{"compound": "La5 Te6 Y1", "space_group": "C2/m, #12", "method": "r2SCAN+rVV10", "elastic shear modulus [GPa]": 23.9, "elastic modulus (E) [GPa]": 63.5, "Poisson's ratio": 0.33, "mass density [g/cm³]": 6.52, "B [GPa]": 61.8, "universal anisotropy index A^U": 7.2}
{"compound": "ordered Ta₂.₅Nb₀.₅C₂", "space_group": "C2/m, #12", "method": "r²SCAN", "elastic shear modulus [GPa]": 151, "elastic modulus (E) [GPa]": 382, "Poisson's ratio": 0.27, "mass density [g/cm³]": 13.5, "B [GPa]": 273, "universal anisotropy index A^U": 0.24}